{"compound": "RhLaBa2 (100)", "space_group": "P4/nmm", "system": "t_film = 8.2 Å", "method": "vdW-DF-cx", "work function φ [eV]": 0.93}
{"compound": "GdTe3", "system": "Se substituting for Te (6-fold site) in a sheet, 1 in 24", "method": "DFT (PBEsol)", "remark": "doubtful", "work function φ [eV]": 4.77}
{"compound": "AgCeSi2 (001)", "space_group": "Cmcm", "system": "t_film = 8.3 Å", "method": "HSE03", "remark": "doubtful", "work function φ [eV]": 3.85}
{"compound": "TiZr2Se6", "space_group": "P-31m", "system": "atomically thin sheet, 2L", "method": "vdW-DF3-opt2", "work function φ [eV]": 5.55}
{"compound": "AlGa3Ba (100)", "space_group": "I4mm", "system": "t_film = 11.4 Å", "method": "N12", "work function φ [eV]": 3.16}
{"compound": "full-Heusler AlMn2Ti (110)", "system": "t_film = 6.2 Å", "method": "DFT (PBEsol)", "remark": "doubtful", "work function φ [eV]": 4.70}
{"compound": "Sn4Ni2Pd (10-11)", "space_group": "R-3m", "system": "t_film = 10.6 Å", "method": "r2SCAN meta-GGA", "work function φ [eV]": 4.52}
{"compound": "PtU2C2 (110)", "space_group": "I4/mmm", "system": "t_film = 4.9 Å", "method": "DFT (PBEsol)", "work function φ [eV]": 2.57}
{"compound": "CrFe2Rh", "space_group": "I4/mmm", "system": "(100) surface, 5.4 Å film", "method": "DFT (PBEsol)", "remark": "doubtful", "work function φ [eV]": 4.64}
{"compound": "Al2VTi (110)", "space_group": "P4/mmm", "system": "t_film = 9.6 Å", "method": "HSEsol", "work function φ [eV]": 4.14}
{"compound": "Ni2CoV3Si3 (11-20)", "space_group": "P3m1", "system": "t_film = 7.4 Å", "method": "SOGGA", "work function φ [eV]": 4.16}
{"compound": "W2NbTa (110)", "space_group": "Fm-3m", "system": "t_film = 6.8 Å", "method": "MS1", "work function φ [eV]": 4.73}
{"compound": "MgYNiCu", "space_group": "F-43m", "system": "(110) surface, 9.2 Å film", "method": "r2SCAN meta-GGA", "work function φ [eV]": 3.03}
{"compound": "Fe4NbHf5 (110)", "space_group": "P4/mmm", "system": "t_film = 4.4 Å", "method": "DFT (PBEsol)", "work function φ [eV]": 4.06}
{"compound": "Pt6CaB2 (10-11)", "space_group": "P6/mmm", "system": "t_film = 14.4 Å", "method": "HSE06 hybrid DFT", "work function φ [eV]": 5.04}
{"compound": "SnNbSe4", "space_group": "C2/m", "system": "atomically thin sheet, 2L", "method": "optB88-vdW", "remark": "doubtful", "work function φ [eV]": 5.81}
{"compound": "Ru2BaAs2", "system": "(101) surface slab, ~8 Å thick, indexed on the ordered crystal's axes, outermost As replaced by Bi", "method": "BLYP", "work function φ [eV]": 3.85}
{"compound": "Pd5Se (100)", "space_group": "C2/m", "system": "t_film = 3.8 Å", "method": "HSE06 hybrid DFT", "work function φ [eV]": 4.82}
{"compound": "CuPt2Y (100)", "space_group": "I4/mmm", "system": "t_film = 10.2 Å", "method": "DFT (PBEsol)", "work function φ [eV]": 3.85}
{"compound": "TiSe", "system": "(11-20) surface slab, ca. 8 Å thick, outermost selenium exchanged for sulfur", "method": "r2SCAN meta-GGA", "work function φ [eV]": 3.51}
{"compound": "Sc4AsSe3", "space_group": "I4/mmm", "system": "(100) surface, 5.4 Å film", "method": "DFT (PBEsol)", "work function φ [eV]": 3.49}
{"compound": "Al3Rh2Nb (110)", "space_group": "P4/mmm", "system": "t_film = 4.2 Å", "method": "HSEsol+SOC", "remark": "doubtful: the k-mesh, or the interpolation on it, may be too coarse", "work function φ [eV]": 4.50}
{"compound": "CoLaGe2 (001)", "space_group": "Cmcm", "system": "t_film = 12.6 Å", "method": "SOGGA", "work function φ [eV]": 3.79}
{"compound": "TcAg2I6", "space_group": "R-3", "system": "atomically thin sheet, 1 layer thick", "method": "HSE06 hybrid DFT", "work function φ [eV]": 5.99}